When the etch step *HfCl2 + HCl(g) → *HfCl2-Cl + H (on 1 O) (HCl splitting its H-Cl bond) on chlorinated (-111) surface of monoclinic HfO2, with 2.3 terminal and 6.9 bridging Cl per nm² (at a site where one Hf atom starts bonded to O at 1.98, O at 2.03, O at 2.06, O at 2.17, O at 2.31, Cl at 2.42, Cl at 2.73 Å, 1.31 nm² cell) is calculated with transition-state theory on r²SCAN+rVV10 (remark: not checked against measurements; includes the strain of a crowded layer), the log10 of the rate per empty site in s⁻¹ for gas-phase reactant at 1 Torr crossing the barrier at 25 °C is -29.8, the log10 of the rate per empty site in s⁻¹ for gas-phase reactant at 1 Torr crossing the barrier at 250 °C is -16.1, the log10 of the rate per empty site in s⁻¹ for gas-phase reactant at 1 Torr crossing the barrier at 600 °C is -8.8, the log10 of the surface reaction rate constant in s⁻¹ at 25 °C, from the adsorbed state is -24.7, the log10 of the surface reaction rate constant in s⁻¹ at 250 °C, from the adsorbed state is -9.3 and the log10 of the surface reaction rate constant in s⁻¹ at 600 °C, from the adsorbed state is -1.2.

When the reaction SiHCl3(g) → SiHCl2* + Cl* (dissociative adsorption; the two halves go to the two atoms of one dimer) at whichever two nearby dimer atoms give the lowest path (bare Si and bare Si) on clean Si(001)-2×1, strained by −1.5% in its plane (2.29 nm² cell) is calculated with transition-state theory on HSE06-D3(BJ)//r²SCAN+rVV10 (remark: r2SCAN+rVV10 missed its lab check on barriers), the base-10 logarithm of the per-site rate (s⁻¹, per free site) of barrier crossing from the gas at 1 Torr and 400 °C is 3.7, the base-10 logarithm of the per-site rate (s⁻¹, per free site) of barrier crossing from the gas at 1 Torr and 600 °C is 3.2, the base-10 logarithm of the per-site rate (s⁻¹, per free site) of barrier crossing from the gas at 1 Torr and 800 °C is 2.9, the base-10 logarithm of the per-site rate (s⁻¹, per free site) of barrier crossing from the gas at 1 Torr and 1000 °C is 2.7, the log10 of the surface reaction rate constant in s⁻¹, starting from the adsorbed state, at 400 °C is 10.9 and the log10 of the surface reaction rate constant in s⁻¹, starting from the adsorbed state, at 600 °C is 11.1.

We ran transition-state theory on HSE06-D3(BJ)//r²SCAN+rVV10 with a ωB97M-V cluster correction on the etch step (*O)3Si(OH) + HF(g) → (*O)2SiF(OH) + *OH (HF breaking the Si-O back bond) on non-crystalline SiO2 with free OH at an areal density of 1.4 nm⁻² (reacting Si initially has O nearest neighbors at 1.62, 1.63, 1.65 and 1.66 Å and loses its bond to the one at 1.66 Å, 1.45 nm² cell) (remark: r2SCAN+rVV10 missed its lab check on barriers; one patch of a glass that a learned potential made; one site of one small amorphous model; the surface is metastable, as it has a lower form) and found that its log10 reaction rate (s⁻¹ per free site, from gas, 1 Torr, 25 °C) is -4.8, its log10 reaction rate (s⁻¹ per free site, from gas, 1 Torr, 250 °C) is -1.7, its log10 reaction rate (s⁻¹ per free site, from gas, 1 Torr, 600 °C) is 0.0, its log10 k (k in s⁻¹, reaction from the adsorbed state, 25 °C) is -0.7, its log10 k (k in s⁻¹, reaction from the adsorbed state, 250 °C) is 4.7 and its log10 k (k in s⁻¹, reaction from the adsorbed state, 600 °C) is 7.5.

When the reaction Si2H6(g) → Si2H5* + H* (dissociative adsorption) at neighbouring atoms of two dimers in one row (bare Ge and bare Ge) on clean Si(001)-2x1 (2.36 nm² simulation cell) is calculated with transition-state theory on r²SCAN+rVV10 (remark: this method missed its lab check on barriers; a state with two lone dangling bonds may have a lower, spin-polarized form), the base-10 logarithm of the per-site rate (s⁻¹, per free site) of barrier crossing from the gas at 1 Torr and 400 °C is 1.9, the base-10 logarithm of the per-site rate (s⁻¹, per free site) of barrier crossing from the gas at 1 Torr and 600 °C is 1.8, the base-10 logarithm of the per-site rate (s⁻¹, per free site) of barrier crossing from the gas at 1 Torr and 800 °C is 1.9, the base-10 logarithm of the per-site rate (s⁻¹, per free site) of barrier crossing from the gas at 1 Torr and 1000 °C is 1.9, the log10 of the surface reaction rate constant in s⁻¹, starting from the adsorbed state, at 400 °C is 8.3 and the log10 of the surface reaction rate constant in s⁻¹, starting from the adsorbed state, at 600 °C is 9.1.

When the reaction SiCl2(g) + Cl* → SiCl3* (insertion in a surface bond) at a surface Ge atom on (110) face of germanium capped with chlorine atoms (1.36 nm² simulation cell) is calculated with transition-state theory on rev-vdW-DF2//r²SCAN+rVV10 (remark: not checked against measurements; includes the strain of a crowded layer), the base-10 logarithm of the per-site rate (s⁻¹, per free site) of barrier crossing from the gas at 1 Torr and 300 °C is 0.4, the base-10 logarithm of the per-site rate (s⁻¹, per free site) of barrier crossing from the gas at 1 Torr and 400 °C is 0.6, the base-10 logarithm of the per-site rate (s⁻¹, per free site) of barrier crossing from the gas at 1 Torr and 500 °C is 0.7, the log10 of the surface reaction rate constant in s⁻¹, starting from the adsorbed state, at 300 °C is 7.5, the log10 of the surface reaction rate constant in s⁻¹, starting from the adsorbed state, at 400 °C is 8.1 and the log10 of the surface reaction rate constant in s⁻¹, starting from the adsorbed state, at 500 °C is 8.5.

When the reaction Ga(CH3)3(g) + H* → Ga(CH3)2* + CH4(g) (exchange with a surface group; the molecule's C atom bonds to the surface group's H atom, and the rest of the molecule stays on the surface) at a surface N adatom on H-covered 2×2 GaN(0001) with adsorbed N adatoms (1.05 nm² simulation cell) is calculated with transition-state theory on r²SCAN+rVV10 (remark: not checked against measurements; a lower path may exist), the base-10 logarithm of the per-site rate (s⁻¹, per free site) of barrier crossing from the gas at 1 Torr and 700 °C is -2.0, the base-10 logarithm of the per-site rate (s⁻¹, per free site) of barrier crossing from the gas at 1 Torr and 900 °C is -1.4 and the base-10 logarithm of the per-site rate (s⁻¹, per free site) of barrier crossing from the gas at 1 Torr and 1100 °C is -1.0.

We ran transition-state theory on r²SCAN+rVV10 on the reaction AlCH3(g) + H* → AlH(CH3)* (insertion in a surface bond) at a surface C atom on hydrogen-terminated 4H-SiC(000-1) surface (0.98 nm² simulation cell) (remark: not checked against measurements) and found that its base-10 logarithm of the per-site rate (s⁻¹, per free site) of barrier crossing from the gas at 1 Torr and 1100 °C is -1.8, its base-10 logarithm of the per-site rate (s⁻¹, per free site) of barrier crossing from the gas at 1 Torr and 1350 °C is -0.9 and its base-10 logarithm of the per-site rate (s⁻¹, per free site) of barrier crossing from the gas at 1 Torr and 1600 °C is -0.2.

We ran transition-state theory on HSE06-D3(BJ)//r²SCAN+rVV10 on the reaction SiH3CH3(g) → SiH2CH3* + H* (dissociative adsorption) at the two atoms of one dimer (bare Si and bare Si) on clean Si(001)-(2×1) with one top-layer Sb neighbour that is not bonded to the reaction site, at the nearest like site (2.36 nm² simulation cell) (remark: r2SCAN+rVV10 missed its lab check on barriers) and found that its base-10 logarithm of the per-site rate (s⁻¹, per free site) of barrier crossing from the gas at 1 Torr and 400 °C is 4.0, its base-10 logarithm of the per-site rate (s⁻¹, per free site) of barrier crossing from the gas at 1 Torr and 600 °C is 3.5, its base-10 logarithm of the per-site rate (s⁻¹, per free site) of barrier crossing from the gas at 1 Torr and 800 °C is 3.2, its base-10 logarithm of the per-site rate (s⁻¹, per free site) of barrier crossing from the gas at 1 Torr and 1000 °C is 3.1, its log10 of the surface reaction rate constant in s⁻¹, starting from the adsorbed state, at 400 °C is 10.0 and its log10 of the surface reaction rate constant in s⁻¹, starting from the adsorbed state, at 600 °C is 10.4.

When the etch step *Al + *OH + HBr(g) → *Al-Br + H2O(g) (HBr turning OH into H2O; once the site has reacted with 1 HBr) on bare (0001) surface of α-Al2O3 (lateral cell size: 1.37 nm²) is calculated with transition-state theory on rev-vdW-DF2//r²SCAN+rVV10 (remark: not checked against measurements; the barrier may be largely the molecule's release from another site; the products lie above the transition state), the log10 reaction rate (s⁻¹ per free site, from gas, 1 Torr, 600 °C) is 4.2, the log10 k (k in s⁻¹, reaction from the adsorbed state, 25 °C) is 3.1, the log10 k (k in s⁻¹, reaction from the adsorbed state, 250 °C) is 7.2 and the log10 k (k in s⁻¹, reaction from the adsorbed state, 600 °C) is 9.4.

We ran transition-state theory on rev-vdW-DF2//r²SCAN+rVV10 on the reaction H2 → H* + H* (dissociative adsorption) on bare amorphous InGaZnO4 (1.16 nm² cell) (remark: r2SCAN+rVV10 missed its lab check on barriers; one patch of a glass that a learned potential made) and found that its log10 reaction rate (s⁻¹ per free site, from the gas, 1 Torr, 100 °C) is 2.7, its log10 reaction rate (s⁻¹ per free site, from the gas, 1 Torr, 200 °C) is 2.9, its log10 reaction rate (s⁻¹ per free site, from the gas, 1 Torr, 300 °C) is 3.0 and its log10 reaction rate (s⁻¹ per free site, from the gas, 1 Torr, 400 °C) is 3.1.

When the ligand transfer F* + BCl3 → Cl* + BFCl2, which hands Cl to a top Si atom (originally bonded to 3 N and 1 F) on β-Si3N4(0001) at a coverage of 6.0 F nm⁻² plus 6.0 NH nm⁻² (in-plane supercell area: 1.50 nm2) is calculated with transition-state theory on ωB97M-V//r²SCAN+rVV10 with a CCSD(T) cluster correction (remark: r2SCAN+rVV10 missed its lab check on barriers), the log10 of the rate per empty site in s⁻¹ for gas-phase reactant at 1 Torr crossing the barrier at 150 °C is -15.5, the log10 of the rate per empty site in s⁻¹ for gas-phase reactant at 1 Torr crossing the barrier at 250 °C is -12.3, the log10 of the rate per empty site in s⁻¹ for gas-phase reactant at 1 Torr crossing the barrier at 350 °C is -10.2, the log10 of the surface reaction rate constant in s⁻¹ at 150 °C, from the adsorbed state is -8.9, the log10 of the surface reaction rate constant in s⁻¹ at 250 °C, from the adsorbed state is -5.1 and the log10 of the surface reaction rate constant in s⁻¹ at 350 °C, from the adsorbed state is -2.4.